DFT results

unsupported (111) nanosheet comprising 5 cationic layers of m-HfO2 (P21/c), adsorbate density 4 H2O/49 Å² on each face / PBEsol on r2SCAN+rVV10 geometries (remark: the same calculation in r2SCAN+rVV10 missed its lab check) / surface energy γ (mean of both faces, relative to the crystal and free H2O at 0 K): -0.24 J/m2 / energy of adsorption on the initially bare film, per H2O (negative when energetically favoured): -1.243 eV
a free-standing (001) film of 6 cation layers cut from polar orthorhombic (Pca21) ZrO2, polar axis c, with 2 H2O taken up on each face and 1 × (H⁺ taken off on the positive face and H⁺ added on the negative face) per 27 Å² cell / r2SCAN+rVV10 (remark: not checked against measurements) / surface energy γ (mean of both faces, relative to the crystal and free H2O at 0 K): -0.20 J/m2 / energy with respect to the bulk monoclinic (P21/c) phase and isolated H2O at 0 K: -19.3 meV per cation / polymorph energy of the bulk from which the slab was cut, measured from the monoclinic (P21/c) bulk: 34.8 meV per cation
Pca2_1 Hf0.5Zr0.5O2 (110) slab in vacuum (16 cation layers), polarization along the c axis, alternating Hf/Zr layers, bare surfaces / r2SCAN+rVV10 (remark: not checked against measurements) / surface energy γ (mean of both faces): 1.97 J/m2 / ΔE vs. bulk monoclinic (P21/c): 321.6 meV per cation / polymorph energy of the bulk from which the slab was cut, measured from the monoclinic (P21/c) bulk: 39.3 meV per cation / vacuum-level difference ΔE_vac between the two sides (absolute value): 0.01 eV